First-principles data

La5PdGe2 (space group Pbam) was studied in r2SCAN, where its states at the Fermi level equals 0.63 per eV per atom.

Within r2SCAN, Zr4TiIn5 (space group P4/mmm) is found to have a states at the Fermi level of 0.54 per eV per atom.

Sc8IrIn3 (space group P6_3mc) was studied in r2SCAN, where its states at the Fermi level equals 0.21 per eV per atom.

CaPt3Si2 (space group C2/m) was studied in r2SCAN, where its states at the Fermi level equals 0.34 per eV per atom.

Ag3Au3In (space group P63/m) was studied in r2SCAN, where its states at the Fermi level equals 0.25 per eV per atom.

Within r2SCAN, Cu3Zn (space group Pm-3m) is found to have a states at the Fermi level of 0.28 per eV per atom.

Within r2SCAN, Mg2In3Ga2 (space group P-1) is found to have a states at the Fermi level of 0.31 per eV per atom.

Within r2SCAN, Pt2Cu2ZnGa2 (space group C2/m) is found to have a states at the Fermi level of 0.21 per eV per atom.